| crystal | symmetry | system | theory | remark | result | lab value |
|---|---|---|---|---|---|---|
| tetragonal YRuZn$_2$ | No. 139 | point defect Y$_{Zn}$ (q = 0), simulation box of 32 atoms | r²SCAN | - | DOS within ~0.4 eV of E$_F$ 0.382 states/eV per atom | - |
| BaCaBiBr | R-3m | neutral Br-on-Bi antisite, 32-atom cell, from the pure elements | WC | doubtful: it includes the strain energy of another functional's geometry | E$_{form}$ 0.8 eV | - |
| trigonal Ta$_3$W$_3$C$_2$N$_4$ | No. 156 | - | PET-OMAD-S (machine-learned potential) | - | C$_{44}$ 204.2 GPa; Voigt-Reuss-Hill Poisson ratio ν$_{VRH}$ 0.249 | - |
| tetragonal MnAl | No. 123 | - | PBEsol | - | DOS within ~0.2 eV of E$_F$ 0.540 states/eV per atom; average electron speed at the Fermi level 4.674 10⁵ m/s; spin polarisation of the electronic states near the Fermi level -39.12 %; highest spin magnetic moment among all atomic sites 2.295 μ_B | MnAl (τ, P4/mmm): ordered moment = 1.94 μB (for Mn) |